First-principles data

| crystal | system | theory | remark | mean Bader charge of the interlayer's Ta atoms [e] |
|---|---|---|---|---|
| bcc Mo(110) / about 10 Å of melt-quenched Ta / bcc Mo(110) junction | most stable of 2 small samples, stacking sequence given bottom to top, close-packed rows aligned | r2SCAN meta-GGA | a learned potential made the glass; the film has at least partly crystallized | 0.08 |